- Nb2SeS (Pmm2), Pmm2 order with 50% unlike pairs: SevenNet-l3i5 (machine-learned potential) relative energy vs. the Pmm2 ordering with 25% heteroatomic pairs -18.98 meV/atom